We ran r2SCAN meta-GGA on Au5Al (space group P4/mmm) (+0.8% biaxial strain in the (001) plane) and found that its density of states within about 0.2 eV of the Fermi energy is 0.278 states/eV per atom, its strain energy Es is 0.743 meV atom⁻¹ and its mean in-plane normal stress in the tension-positive convention is 0.989 GPa.
We ran SCAN on trigonal Al6CoCu2Ir (space group P3m1) (remark: doubtful: it includes the strain energy of another functional's geometry) and found that its ΔEf is -0.59 eV per atom.
We ran HSE06 hybrid DFT on monoclinic Cd2Pb4SSe4Te (space group C2) (biaxially strained by -0.8% in the (100) plane) and found that its first-shell Se bond distance (max.) is 3.177 angstrom.
We ran SevenNet-0 (machine-learned potential) on HfIrNi (space group Cmcm) and found that its bulk elastic modulus is 196 GPa.
We ran r2SCAN meta-GGA on tetragonal Se5TeTl4 (space group I4/m) (at 2 GPa) and found that its calculated Eg is 0.00 eV.
When rhombohedral Bi2Sb2Se3Te3 (space group R3m) (R3m-ordered, unlike-pair fraction 20%) is calculated with HSE06+D3(BJ) (remark: doubtful: it includes the strain energy of another functional's geometry), the energy measured from that of the R-3m ordering with an unlike-pair fraction of 0% is 3.457 meV atom⁻¹.
When Re2IrNi3Ga2 (space group P-4m2) is calculated with SevenNet-l3i5 (machine-learned potential) (remark: doubtful: it relaxed to a cell whose proportions differ from the given one's by over 8%), the Voigt–Reuss–Hill shear modulus is 42.94 GPa, the E_Hill is 121.5 GPa, the c11 is 261.4 GPa, the c12 is 243.7 GPa, the c13 is 204.7 GPa and the c33 is 322.5 GPa.
When trigonal AgCu2Ni3 (space group P-3m1) (constrained to the CoNi3Cu2 lattice) is calculated with r2SCAN meta-GGA, the mean nearest-neighbor separation is 2.444 angstrom and the average distance from the Ag site to its 12 nearest neighbors is 2.502 angstrom.
We ran HSE06 hybrid DFT on cubic MgPt6Zn (space group Fm-3m) (biaxially strained by -2.4% in the (111) plane) and found that its calculated Eg is 0.00 eV.
We ran PET-OMAD-S (machine-learned potential) on rhombohedral Ge5S7Sn2 (space group R-3m) and found that its lowest optical phonon frequency at Γ (imaginary shown as negative) is -77.51 cm^-1.
When orthorhombic Cd2HfN4Zr (space group Cmmm) is calculated with r2SCAN meta-GGA, the volumetric mass density is 9.175 g/cm³ and the mean nearest-neighbor separation is 2.301 angstrom.
When orthorhombic Cr3Ge2V3 (space group Pmm2) is calculated with r2SCAN meta-GGA, the density of states within about 0.2 eV of the Fermi energy is 0.458 states/eV per atom.